Computed values

Calculations on the gas-phase reaction Al(CH3CH(CH3)O)(CH3)2 + Si(NH2)4 → Al(CH3CH(CH3)O)(CH3)(NH2) + Si(CH3)(NH2)3 (second reactant: a molecular model of an amino group; surface modeled: silicon nitride) with PBE0-D3(BJ)//ωB97X-D3(BJ) (remark: not checked against measurements; another of the model's groups binds in the highest saddle, which may lie too low) yield a singlet TS enthalpy relative to isolated reactants (T = 298 K) of 21.8 kJ/mol.
Calculations on the gas-phase abstraction Ru(EtCp)2 + H → Ru(cyclo[C(CH2CH2)CHCHCHCH])(EtCp) + H2 with r2SCAN-D4//ωB97X-D3(BJ) (remark: the same calculation in ωB97M-V missed its lab check on activation energies) yield an enthalpy barrier at 298 K with respect to the free reactants on the doublet potential energy surface of 7.6 kJ/mol.